Simulation summary

When orthorhombic Al3GaPAsSb2 (Amm2, orthorhombic) is calculated with LDA (remark: doubtful: the gap is so narrow that the bands may be inverted), the harmonic average of the effective mass of holes over crystal directions is 0.157 m_0.
When monoclinic In2PbBr2I2 (C2/m, monoclinic) (+0.8% isotropic strain within the (100) plane) is calculated with PBEsol, the calculated E_gap is 1.2 eV.
When rhombohedral Cu2SnBr6 (R-3, rhombohedral) is calculated with PET-MAD-S 1.6+D3(BJ) (machine-learned potential), the bulk modulus B is 17 GPa.
When AsSeI (P21/m) is calculated with r2SCAN+D3(BJ), the highest Gamma-point phonon wavenumber of the calculated cell is 248.9 cm^-1.
We ran rSCAN on hexagonal CsIrTe2 (P6_3/mmc, hexagonal) and found that its formation energy per atom is -0.6 eV atom⁻¹.
We ran HSE06 on rhombohedral InGa4P2As3 (R3m, rhombohedral) (at a pressure of 3 GPa) and found that its lowest zone-center optical phonon frequency (negative if imaginary) is 43.33 cm^-1.
When InGaAl2P4 (Cm) is calculated with MS1, the mean atomic volume is 22 A^3/atom.
We ran PBEsol on tetragonal Rb2Na2SeTe (P4mm, tetragonal) and found that its mean atomic volume is 33 A^3/atom.
When tetragonal LaRh2GaGe (I4mm, tetragonal) is calculated with LDA, the mean atomic volume is 18 A^3/atom.
When tetragonal RbKH2Cl4 (I422, tetragonal) is calculated with r2SCAN, the formation energy per atom is -1.4 eV atom⁻¹.
When tetragonal Mg2SnSiN4 (I-42m, tetragonal) (uniaxial strain ε = -1.5% along [100]) is calculated with r2SCAN+D3(BJ), the calculated smallest valence-to-conduction band gap at the same k-point is 2.432 eV.
We ran LDA on trigonal Bi2STeCl2 (P3m1, trigonal) and found that its bulk modulus B is 27 GPa.
When monoclinic Cd2Zr3O8 (C2/m, monoclinic) is calculated with r2SCAN+D3(BJ)-ATM, the electron effective mass m* is 0.49 m_0.
When tetragonal Hf2SnSb3 (P-4m2, tetragonal) is calculated with PBEsol, the basal-plane ρλ is 19.65 10⁻¹⁶ Ω m², the out-of-plane (c-axis) ρλ product is 46.69 10⁻¹⁶ Ω m², the Poisson's ratio ν_H in the Hill approximation is 0.276, the longitudinal wave velocity of the polycrystalline aggregate is 4.056 km s⁻¹, the polycrystalline shear wave velocity is 2.258 km s⁻¹ and the θ_D from elastic constants is 262.6 K.
When orthorhombic CrNi5 (Cmmm, orthorhombic) is calculated with HISS (remark: doubtful), the mean atomic volume is 13 A^3/atom.
Measurements on ZnGeN2 (Pna21) find a band gap of 3.4 eV (vapor-liquid-solid grown, photoluminescence). We ran HSE06 on orthorhombic ZnGeN2 (uniaxial strain ε = +2% along [100]) and found that its calculated E_gap is 3.2 eV.